| Compound | Space group | System | Theory | Remark | dNN(La–P) at q = +1 [Å] | Distance of the La atom from the lattice site, charge +1 [Å] |
|---|---|---|---|---|---|---|
| cubic ordered Ga0.25Al0.75P | P-43m | lanthanum incorporated on the aluminum sublattice, atomically ordered alloy | r2SCAN | this charge state isn't settled | 2.73 | 0.59 |